reduced-density amorphous InGaZnO4 (ρ = 5.24 g cm⁻³), In atom (with a share of the trapped electrons; neighbours O at 2.11, 2.12 and 2.18 Å; nearest metal In at 2.67 Å; 2.66 Å from the defect) at interstitial H (charge -1; as a hydroxyl; nearest metals Ga at 2.6 Å, In at 2.7 Å, In at 2.7 Å, In at 2.9 Å and Zn at 3.0 Å) / r2SCAN (remark: not checked against measurements; a learned potential made the glass; metals trap two of the electrons, and in HSE06 such forms are almost never as stable as charge +1; includes a lasting rearrangement of the glass; without the cell's charged background, about 0.2 eV higher per unit of positive charge; with the core hole its sign may differ) / In 1s BE shift (initial state only) vs. mean In BE of the defect-free film 0.36 eV / defect-induced initial-state shift in the In 1s binding energy of the same atom 0.57 eV
amorphous HfO2 surface bearing 6.7 OH groups per nm², reaction TiCl4 → TiCl3* + Cl*, 1.19 nm² cell / HSE06-D3(BJ)//r²SCAN+rVV10 (remark: r2SCAN+rVV10 missed its lab check on barriers; a lower path may exist; a proton moves first, over the path's highest saddle; includes a surface proton's move; one patch of a glass that a learned potential made; other bonds change too; the adsorbed molecule has a nearly broken bond) / energy barrier with respect to the adsorbed state 0.57 eV
α-quartz SiO2 (space group P3221), B on Si's site next to a vacancy of O, in its lowest form at each charge / DD-r²SCAN (remark: the supercell may bias an open shell's anisotropy; not checked against measurements) / minimum principal component of the elastic dipole tensor for q = 0 (positive = expansive) -3.2 eV / second-largest principal component of the elastic dipole tensor for charge state 0 (positive if the defect expands the lattice) -3.0 eV / largest principal value of the elastic dipole tensor in charge state 0 (positive for lattice expansion) 0.6 eV
amorphous-phase Ga2O3, O atom (neighbours Ga at 1.82 Å (which has 4 O), Ga at 1.87 Å (5 O), Ga at 1.94 Å (5 O); 3.14 Å from the defect) at an O vacancy (charge +2; the missing O was bonded to 3 Ga; nearest metals Ga at 1.8 Å, Ga at 2.2 Å, Ga at 2.4 Å, Ga at 2.4 Å and Ga at 3.2 Å) / LAK with a full core hole on r²SCAN geometries (remark: such values missed their lab check; a learned potential made the glass; includes a lasting rearrangement of the glass) / ΔE_onset (O K-edge XAS, relative to the same atom without the defect) 0.62 eV / O K-edge NEXAFS centroid shift referenced to the same atom without the defect 0.56 eV
(2×2)-O/Ru(0001) (0.25 ML, hcp hollow), C atom (in C3H7ClSi; bonded to 2 H and 2 C) of reacted Si(nPr)Cl3 (split into C3H7ClSi (on O and Ru) and 2 × Cl (on Ru)), coverage 0.99 per nm² / PBEsol ΔSCF on r²SCAN+rVV10 geometries (remark: its lab check passed, but had no case like this; other products may be lower) / binding energy Eb of the carbon 1s level with respect to the Fermi energy after calibration to one experimental line 284.44 eV
O vacancy with added F near the amorphous Al2O3/amorphous InGaZnO4 interface, 5.1 Å into the amorphous Al2O3 from interface 2 / HISS (remark: one site in one model; not checked against measurements) / dissociation energy for release of a free F atom, defect charge q = +1 in both initial and final states 6.88 eV
heavily doped Ge (Fd-3m) with Al substituting for 0.463% of the host atoms (2.0×10²⁰ cm⁻³), periodic array of neutral dopants, at the undoped r2SCAN lattice, no spin-orbit coupling, conduction band edge taken at L / LAK on r²SCAN geometries (remark: not checked against measurements) / cell volume times rms matrix element of the dopant potential between valence states separated by 0.37 Å⁻¹ and lying 0.16 eV from the band edge 66 eV Å³
clean Mo(110), bis(acetylacetonato)dioxomolybdenum adsorbed on a full inhibitor layer of butanethiol (bound by BuSH → C4H9S* + ½ H2; 5.9 per nm²), 1.54 nm² cell / r²SCAN+rVV10 (remark: not checked against measurements) / molecular adsorption energy (negative if bound) -0.81 eV